Formula & Space group & System & Functional & Remark & Result \\
\hline
Cd2InVAs4 & I-4 & +1.5% biaxial strain in the (001) plane, other dimensions held & TM & - & density of electronic states g(E) within roughly 0.2 eV on either side of the Fermi level 0.129 states/eV per atom \\
Ag3CuSe2 & R32 & - & BEEF-vdW & - & density of electronic states g(E) within roughly 0.2 eV on either side of the Fermi level 0.067 states/eV per atom \\
Pd6In & R-3 & - & HSEsol & - & density of electronic states g(E) within roughly 0.2 eV on either side of the Fermi level 0.621 states/eV per atom \\
AuGaSeTe & R3m & - & optB88-vdW & - & density of electronic states g(E) within roughly 0.2 eV on either side of the Fermi level 0.647 states/eV per atom \\
TiNi4Zn2Ge & P4/mmm & - & hybrid DFT (HSE06) & - & density of electronic states g(E) within roughly 0.2 eV on either side of the Fermi level 0.330 states/eV per atom \\
CoCu2In3 & P-3m1 & - & hybrid DFT (HSE06) & - & density of electronic states g(E) within roughly 0.2 eV on either side of the Fermi level 0.255 states/eV per atom \\
Zr4CN3 & Cmmm & - & revTPSS & - & density of electronic states g(E) within roughly 0.2 eV on either side of the Fermi level 0.296 states/eV per atom \\
Ti2ZnO & Cmcm & - & N12 & - & density of electronic states g(E) within roughly 0.2 eV on either side of the Fermi level 0.768 states/eV per atom \\
Rb3ReH6 & Fm-3m & lattice parameters set to Cs3ReH6 values & SCAN & - & density of electronic states g(E) within roughly 0.2 eV on either side of the Fermi level 0.637 states/eV per atom; DOS spin polarization near E_F -100 %; maximum local spin moment 1.895 Bohr magnetons \\
HfTi2S4Se2 & P-3m1 & - & DFT (LDA) & - & density of electronic states g(E) within roughly 0.2 eV on either side of the Fermi level 0.203 states/eV per atom \\
Mo3Co2Cu3 & R32 & lattice parameters set to Mo3Rh2Cu3 values & DFT-PBEsol & - & density of electronic states g(E) within roughly 0.2 eV on either side of the Fermi level 0.946 states/eV per atom; DOS spin polarization near E_F -3.31 %; G_Hill 54.29 GPa; VRH Young's modulus 145.6 GPa; single-crystal elastic constant C11 223.6 GPa; single-crystal elastic constant C12 111.6 GPa \\
Pd3Au2In2 & C2/m & lattice parameters set to Pd3Cu2In2 values & BEEF-vdW & - & density of electronic states g(E) within roughly 0.2 eV on either side of the Fermi level 0.324 states/eV per atom \\
PdIn5 & P4/mmm & uniaxial strain ε = -1.5% along [110] & hybrid DFT (HSE06) & - & density of electronic states g(E) within roughly 0.2 eV on either side of the Fermi level 0.343 states/eV per atom \\
Co2Ga3 & P-3m1 & uniaxial strain ε = +1% along [0001] & rev-vdW-DF2 & - & density of electronic states g(E) within roughly 0.2 eV on either side of the Fermi level 0.834 states/eV per atom \\
EuNi & Cmcm & - & optPBE-vdW & doubtful: the average over energy may be far from the value at the Fermi level itself, and can even change the other way & density of electronic states g(E) within roughly 0.2 eV on either side of the Fermi level 3.592 states/eV per atom \\
BaCuSO6 & P312 & - & revTPSS & - & density of electronic states g(E) within roughly 0.2 eV on either side of the Fermi level 0.435 states/eV per atom; DOS spin polarization near E_F 92.63 %; maximum local spin moment 0.392 Bohr magnetons \\